Calculated properties

We ran r2SCAN+rVV10 on a W0.25Mo0.75Se2/ZrS2 heterobilayer and found that its binding energy is 15.6 meV/Å², its spacing is 3.42 Å and its interface dipole is -0.103 eV.
We ran r2SCAN+rVV10 on an InSe/ZrNCl heterobilayer and found that its binding energy is 11.5 meV/Å², its spacing is 3.46 Å and its interface dipole is 0.0664 eV.
When Mo0.5W0.5Se2 on PtSeTe is calculated with r2SCAN+rVV10, the binding energy is 15.9 meV/Å², the spacing is 3.67 Å and the interface dipole is 0.0762 eV.
When a GeBi2Te4/WSTe heterobilayer is calculated with r2SCAN+rVV10 (remark: unreliable, as it has next to no gap), the binding energy is 16.3 meV/Å², the spacing is 3.80 Å and the interface dipole is 0.117 eV.
When a GaS/WSeTe heterobilayer is calculated with r2SCAN+rVV10, the binding energy is 14.8 meV/Å², the spacing is 3.74 Å and the interface dipole is 0.00425 eV.
When an InSe/BiOBr heterobilayer is calculated with r2SCAN+rVV10, the binding energy is 11.0 meV/Å², the spacing is 3.48 Å and the interface dipole is 0.0449 eV.
When a SbI3/WS2 heterobilayer is calculated with r2SCAN+rVV10, the binding energy is 12.8 meV/Å², the spacing is 3.57 Å and the interface dipole is -0.0503 eV.
When WSi2N4 on MoTe2 is calculated with r2SCAN+rVV10, the binding energy is 18.9 meV/Å², the spacing is 3.63 Å and the interface dipole is -0.142 eV.
When a CaFI/SnS2 heterobilayer is calculated with r2SCAN+rVV10, the binding energy is 10.5 meV/Å², the spacing is 3.66 Å and the interface dipole is -0.0454 eV.
We ran r2SCAN+rVV10 on PtSe2 on phosphorene and found that its binding energy is 18.5 meV/Å², its spacing is 3.38 Å and its interface dipole is 0.0390 eV.
We ran r2SCAN+rVV10 on a W0.5Mo0.5S2/PtSeTe heterobilayer and found that its binding energy is 16.0 meV/Å², its spacing is 3.62 Å and its interface dipole is 0.104 eV.
We ran r2SCAN+rVV10 on an InOBr/SnSe2 heterobilayer and found that its binding energy is 10.3 meV/Å², its spacing is 3.51 Å and its interface dipole is -0.0250 eV.
We ran r2SCAN+rVV10 on an InOCl/In2Se3-tet heterobilayer and found that its binding energy is 9.28 meV/Å², its spacing is 3.41 Å and its interface dipole is -0.0178 eV.
When a PbO/BiOBr heterobilayer is calculated with r2SCAN+rVV10, the binding energy is 9.95 meV/Å², the spacing is 3.69 Å and the interface dipole is -0.0782 eV.
When a MoSeS/PbI2 heterobilayer is calculated with r2SCAN+rVV10, the binding energy is 11.9 meV/Å², the spacing is 3.53 Å and the interface dipole is 0.0941 eV.
When a PtTeS/ZrSe2 heterobilayer is calculated with r2SCAN+rVV10, the binding energy is 14.9 meV/Å², the spacing is 3.26 Å and the interface dipole is 0.103 eV.
When a MoSi2N4/HgI2 heterobilayer is calculated with r2SCAN+rVV10, the binding energy is 12.2 meV/Å², the spacing is 3.50 Å and the interface dipole is -0.0659 eV.
We ran r2SCAN+rVV10 on a CaFI/GeH heterobilayer and found that its binding energy is 7.11 meV/Å², its spacing is 2.89 Å and its interface dipole is -0.0251 eV.
We ran r2SCAN+rVV10 on a HfSe3/BiTeI heterobilayer and found that its binding energy is 13.0 meV/Å², its spacing is 3.63 Å and its interface dipole is -0.0236 eV.
We ran r2SCAN+rVV10 on a W0.75Mo0.25S2/WTeS heterobilayer and found that its binding energy is 18.0 meV/Å², its spacing is 3.39 Å and its interface dipole is -0.0329 eV.
When a CF/HfSe3 heterobilayer is calculated with r2SCAN+rVV10, the binding energy is 13.9 meV/Å² and the spacing is 3.15 Å.
When a Sb2Te3/GeH heterobilayer is calculated with r2SCAN+rVV10, the binding energy is 9.07 meV/Å², the spacing is 2.78 Å and the interface dipole is -0.00168 eV.
We ran r2SCAN+rVV10 on a W0.75Mo0.25Te2/HfNBr heterobilayer and found that its binding energy is 15.2 meV/Å², its spacing is 3.68 Å and its interface dipole is 0.105 eV.
We ran r2SCAN+rVV10 on a SnO/MoSi2N4 heterobilayer and found that its binding energy is 13.4 meV/Å², its spacing is 3.77 Å and its interface dipole is 0.139 eV.
We ran r2SCAN+rVV10 on PtTeSe on MoO3 (remark: unreliable, as it has next to no gap) and found that its binding energy is 11.2 meV/Å², its spacing is 2.99 Å and its interface dipole is -1.14 eV.
We ran r2SCAN+rVV10 on a MoTe2/ZrS3 heterobilayer and found that its binding energy is 17.4 meV/Å², its spacing is 3.61 Å and its interface dipole is -0.0274 eV.
We ran r2SCAN+rVV10 on SnS on GaS and found that its binding energy is 14.9 meV/Å², its spacing is 3.47 Å and its interface dipole is 0.0536 eV.
We ran r2SCAN+rVV10 on a BN/BiOI heterobilayer and found that its binding energy is 13.3 meV/Å², its spacing is 3.61 Å and its interface dipole is -0.0996 eV.
We ran r2SCAN+rVV10 on InOCl on SnS2 and found that its binding energy is 9.69 meV/Å², its spacing is 3.35 Å and its interface dipole is -0.00981 eV.
We ran r2SCAN+rVV10 on a PtSTe/ZrSeS heterobilayer (remark: unreliable, as it has next to no gap) and found that its binding energy is 14.7 meV/Å², its spacing is 3.55 Å and its interface dipole is -0.263 eV.
When a ZrS3/GaGeTe heterobilayer is calculated with r2SCAN+rVV10, the binding energy is 14.9 meV/Å², the spacing is 3.64 Å and the interface dipole is 0.119 eV.
When a Bi2Te3/MgAl2Se4 heterobilayer is calculated with r2SCAN+rVV10, the binding energy is 12.1 meV/Å², the spacing is 3.63 Å and the interface dipole is 0.108 eV.